First-principles data

Q: What does r²SCAN+U give for V4MnO12 (P1, No. 1)?
A: The average manganese spin moment with its induced spin polarisation included is 3 μ_B.

Q: What does r2SCAN meta-GGA give for SrIrInGa (R3m)?
A: The average partial charge on strontium by Bader partitioning is 1.39 e, the average partial charge on iridium by Bader partitioning is -1.54 e, the average partial charge on indium by Bader partitioning is 0.01 e and the average partial charge on gallium by Bader partitioning is 0.15 e.

Q: What does r²SCAN+rVV10 give for CsRb2KBr4 (P2/m)?
A: The d_NN(Rb–Br) is 3.37 Å, the d_NN(K–Br) is 3.38 Å and the d_NN(Cs–Br) is 3.51 Å.

Q: What does r2SCAN meta-GGA give for In5La6Ge (Cmmm, No. 65)?
A: The imaginary part of the interband dielectric function at 0.5 eV is 56, the imaginary part of the interband dielectric function at 0.75 eV is 52, the imaginary part of the interband dielectric function at 1 eV is 31, the imaginary part of the interband dielectric function at 1.25 eV is 24, the imaginary part of the interband dielectric function at 1.5 eV is 24 and the imaginary part of the interband dielectric function at 2 eV is 24.

Task: estimate the r2SCAN meta-GGA result for InPd2Y (P63/mmc, No. 194).
Answer: unscreened free-electron (Drude) plasma energy 5.26 eV, lowest unscreened intraband plasma energy over electric-field directions 4.33 eV, lowest plasmon energy 11.69 eV, −ε′/ε″ (633 nm) 0.76, solar absorptance of an opaque sample 37 % and visible transmittance T_vis at a film thickness of 10 nm 50 %

Q: What does r²SCAN+rVV10 shifted to the HSE06 gap give for Tm2NdTl3Se6 (C2/m, No. 12)?
A: The index of refraction along b at a wavelength of 589 nm is 2.96, the index of refraction along a at a wavelength of 589 nm is 2.96 and the refractive index at 589 nm normal to the ab plane is 3.08.

Q: What does r²SCAN+U give for NpCaNa2F8 (I-4m2, No. 119)?
A: The fully spin-polarised energy range at the top of the valence band is 1.95 eV and the opposite-spin conduction band edge above the CBM is 0.99 eV.

Q: What does r2SCAN meta-GGA give for TmP5O14 (C2/c)?
A: The average partial charge on thulium by Bader partitioning is 2.41 e, the average partial charge on phosphorus by Bader partitioning is 3.88 e and the average partial charge on oxygen by Bader partitioning is -1.56 e.

Task: estimate the r2SCAN meta-GGA result for AuAgSb (F-43m, No. 216).
Answer: N_4d(E_F) of Ag in states/(eV·Ag atom) 0.075, N_5d(E_F) of Au in states/(eV·Au atom) 0.11, N_5s(E_F) of Sb in states/(eV·Sb atom) 0.017 and N_5p(E_F) of Sb in states/(eV·Sb atom) 0.64

Task: estimate the r2SCAN meta-GGA result for ZnFe2Cr (Cmmm, No. 65).
Answer: EFG tensor eigenvalue V_zz for Zn -3.43 ×10²¹ V/m², EFG asymmetry parameter η at the Zn site 0.24, magnitude of C_Q(Zn) 10.1 MHz and highest-frequency Zn NQR line 3.00 MHz

Q: What does r2SCAN meta-GGA give for ZnRhSr (Pnma, No. 62)?
A: The imaginary part of the interband dielectric function at 3 eV is 10 and the imaginary part of the interband dielectric function at 5 eV is 4.1.

Task: estimate the r2SCAN meta-GGA result for the 99Ru Mössbauer spectrum of La6RuGa3 (P21/c).
Answer: isomeric shift of ruthenium referred to Ru metal 0.25 mm/s, eQV_zz(Ru) -0.86 mm/s, EFG tensor eigenvalue V_zz for Ru -11.0 ×10²¹ V/m² and EFG asymmetry parameter η at the Ru site 0.10

Task: estimate the r²SCAN+U result for CrYSeO6 (P-31c, No. 163).
Answer: electron effective mass for density of states calculations 3.1 mₑ, effective density of states at the conduction band edge at 300 K 1.4e+20 cm^-3, energy offset of the next same-spin conduction band 0.00 eV, effective mass of holes 5.0 mₑ, hole density-of-states effective mass 5.6 mₑ and effective density of states for holes at T = 300 K 3.4e+20 cm^-3

Q: What does r²SCAN+U+rVV10 give for RbSrTiBr6 (Cc)?
A: The E_above_hull is 43 meV atom⁻¹ and the volumetric mass density is 4.11 g cm⁻³.

Q: What does r²SCAN + spin-orbit coupling give for ZnNaCsH4 (P21/m, No. 11)?
A: The magnitude of the valence-band spin splitting is 0.00 meV, the spin-splitting parameter α of the valence band is 0.00 eV Å, the spin splitting of the conduction band is 0.00 meV and the linear spin-splitting coefficient of the conduction band is 0.00 eV Å.

Q: What does r2SCAN meta-GGA give for CmZrO4 (R-3m, No. 166)?
A: The d_NN(Zr–O) is 2.15 Å and the d_NN(Cm–O) is 2.31 Å.

Q: What does r2SCAN meta-GGA give for Ti4Cu3BaO12 (Im-3, No. 204)?
A: The spacing between the uppermost valence band and the next one of like spin is 0.00 eV.

Task: estimate the r2SCAN meta-GGA result for Rh12RuFe3 (P4/mmm, No. 123).
Answer: d_NN(Fe–Rh) 2.64 Å, nearest-neighbour Rh–Rh distance 2.67 Å and d_NN(Ru–Rh) 2.67 Å

Q: What does r²SCAN+U give for MoBaKF6 (P-31c, No. 163)?
A: The electron effective mass in the ab plane is 0.69 mₑ and the m_e*[001] is 0.59 mₑ.

Task: estimate the r2SCAN meta-GGA result for ScLaBaO4 (I4mm, No. 107).
Answer: d_NN(Sc–O) 2.05 Å, d_NN(La–O) 2.37 Å and d_NN(Ba–O) 2.46 Å

Q: What does r2SCAN meta-GGA give for PtIr2RhLa6 (R3, No. 146)?
A: The ε′(633 nm) is 2.6 and the imaginary relative permittivity (2nk) at 633 nm is 12.

Task: estimate the r2SCAN meta-GGA result for In5Zn2Sr (Immm, No. 71).
Answer: Zn 3d electron count per atom (filled states) 10, centre of gravity of the occupied Zn 3d states with respect to the Fermi energy -8.02 eV, In 5s electron count per atom (filled states) 1.3, centre of gravity of the occupied In 5s states with respect to the Fermi energy -5.51 eV, In 5p electron count per atom (filled states) 2.4 and centre of gravity of the occupied In 5p states with respect to the Fermi energy -3.47 eV

Task: estimate the r2SCAN meta-GGA result for MgF2 (I41/amd, No. 141).
Answer: m_h (∥ ab) 3.7 mₑ

Task: estimate the r²SCAN+U result for KFe3(SO4)2(OH)6 (R-3m).
Answer: effective density of states for holes at T = 300 K 5.7e+19 cm^-3, spacing between the uppermost valence band and the next one of like spin 0.62 eV and absolute VBM↑–VBM↓ separation 0.47 eV